Simulation summary

With TASK, we obtain for In3GaS6 (P1) (remark: doubtful) a hole effective mass (harmonic mean over directions) of 1.190 m_0.
Calculations on Ge3SSeTe (Cm) with r2SCAN+rVV10 yield a hole effective mass (harmonic mean over directions) of 0.058 m_0.
Calculations on Ba8Zn3HgO12 (P1) with GGA-PBEsol (remark: doubtful) yield a hole effective mass (harmonic mean over directions) of 2.011 m_0.
Calculations on CsAsH (C2/m, #12) with r2SCAN+D3(BJ)+SOC yield a hole effective mass (harmonic mean over directions) of 0.606 m_0.
With HISS, we obtain for GdYSc2O6 (Pmn2_1, #31) a hole effective mass (harmonic mean over directions) of 0.974 m_0, a GH of 94.81 GPa, a polycrystalline Young's modulus (Hill) of 243.1 GPa, a highest phonon frequency at q = 0 for the cell used in the calculation of 689.9 1/cm, a largest single-site spin moment (m_max) of 6.925 μB and an energy relative to the composition-weighted average of GdScO3 and YScO3 in their Pnma forms of 0.594 meV per atom.
With mBJ, we obtain for In3GaAl3N7 (Cm, #8) (remark: doubtful) a hole effective mass (harmonic mean over directions) of 0.977 m_0.
Calculations on MgAl2HfO6 (R3, #146) with GGA-PBEsol (remark: doubtful) yield a hole effective mass (harmonic mean over directions) of 1.095 m_0.
Calculations on PbRuO3 (P2_1/m, #11) with r²SCAN (remark: doubtful) yield a hole effective mass (harmonic mean over directions) of 0.830 m_0.
Calculations on Ti2Pd2GaBi (I-42d, #122) with r²SCAN yield a hole effective mass (harmonic mean over directions) of 0.910 m_0.
With r²SCAN, we obtain for K3Au3As2 (R-3m, #166) (remark: doubtful) a hole effective mass (harmonic mean over directions) of 0.520 m_0.
With r²SCAN, we obtain for CdZn4S4Se (I-4m2) a hole effective mass (harmonic mean over directions) of 0.388 m_0.
With r2SCAN+rVV10, we obtain for SrGeF6 (strontium hexafluorogermanate) (Fm-3m, #225) (remark: doubtful) a hole effective mass (harmonic mean over directions) of 6.470 m_0.
Calculations on Cs6BiSbTe6 (R3m, #160) with TASK yield a hole effective mass (harmonic mean over directions) of 1.506 m_0.
Calculations on W3Mo2S5Se5 (Cm, #8) with HSE06+D3(BJ) yield a hole effective mass (harmonic mean over directions) of 0.717 m_0.
With r²SCAN, we obtain for Mo3WOs2Te8 (P1, #1) a hole effective mass (harmonic mean over directions) of 0.577 m_0 and an energy relative to the composition-weighted average of Mo2OsTe4 and W2OsTe4 in their P-1 forms of -1.343 meV per atom.
With r²SCAN, we obtain for K2Ir2Te3Se (Cm) a hole effective mass (harmonic mean over directions) of 1.075 m_0 and an energy relative to the composition-weighted average of KIrTe2 and KIrSe2 in their R-3m forms of 14.80 meV per atom.
Calculations on a two-dimensional crystal of Cr2Se2ClI (Pmm2, #25) (1-layer-thick film) with rVV10 (remark: doubtful) yield a hole effective mass (harmonic mean over directions) of 0.310 m_0.
Calculations on CsSrBiBr6 (P312) with HSE (remark: doubtful) yield a hole effective mass (harmonic mean over directions) of 9.175 m_0.
Calculations on Ba2YO3F (P4/nmm, #129) with r²SCAN yield a hole effective mass (harmonic mean over directions) of 1.206 m_0.
Calculations on Cs4KNaAs2 (P-6m2) with MS1 (remark: doubtful) yield a hole effective mass (harmonic mean over directions) of 2.586 m_0.
Calculations on Cs2Rb2ZnBi2 (R-3m, #166) with GGA-PBEsol (remark: doubtful) yield a hole effective mass (harmonic mean over directions) of 1.104 m_0.
With revTPSS, we obtain for TiSiO4 (titanium orthosilicate) (Pmmm, #47) a hole effective mass (harmonic mean over directions) of 1.971 m_0.
With r2SCAN+D3(BJ), we obtain for a two-dimensional crystal of HfZr3S8 (P2/m, #10) (1-layer-thick film) a hole effective mass (harmonic mean over directions) of 0.277 m_0.
With TASK, we obtain for Cd3ZnTe4 (Cm, #8) a hole effective mass (harmonic mean over directions) of 0.339 m_0.
With r²SCAN, we obtain for Mg6SSe5 (C2/m) a hole effective mass (harmonic mean over directions) of 0.425 m_0.
With GGA-PBEsol, we obtain for BaHCl2 (P2/m, #10) (remark: doubtful) a hole effective mass (harmonic mean over directions) of 1.281 m_0.
Calculations on Ca4H6BrCl (C2/m) with GLLB-SC yield a hole effective mass (harmonic mean over directions) of 0.384 m_0.
With GGA-PBEsol, we obtain for Sc4SiGe3O14 (P1, #1) a hole effective mass (harmonic mean over directions) of 1.630 m_0 and an energy relative to the composition-weighted average of Sc2Si2O7 and Sc2Ge2O7 in their P21/c forms of 2.779 meV per atom.
Calculations on Al5As3Sb2 (Cm, #8) with MS0 yield a hole effective mass (harmonic mean over directions) of 0.374 m_0.
With r²SCAN, we obtain for SnSi3O8 (P3m1, #156) a hole effective mass (harmonic mean over directions) of 2.172 m_0.
Calculations on AgGaP2Se5S (P1, #1) with r2SCAN+D3(BJ) yield a hole effective mass (harmonic mean over directions) of 0.705 m_0, a median energy of optical transitions of 4.818 eV and an energy relative to the composition-weighted average of AgGaP2S6 and AgGaP2Se6 in their C2 forms of 1.994 meV per atom.
Calculations on a two-dimensional crystal of BiTe2 (C2/m, #12) (thickness of 2 layers) with PBEsol+D3(BJ) yield a hole effective mass (harmonic mean over directions) of 0.173 m_0.